Calculated properties

Formula	Space group	System	Functional	Result
Ga4BP5	R3m	(11-20) surface, 3.7 Å film	rMS-RPBEl	calculated bandgap 1.96 eV
BiInTe2	R3m, no. 160	-	HISS	calculated lowest direct band-gap energy E_dir 0.593 eV
Ce2N2Se	P-3m1	(10-11) surface, 12.1 Å film	r²SCAN	surface energy γ 1.29 J m-2
Nb3AsSe3	P6_3/m, no. 176	-	SG4	density of states N(E) averaged over approximately E_F ± 0.4 eV 0.454 states/eV per atom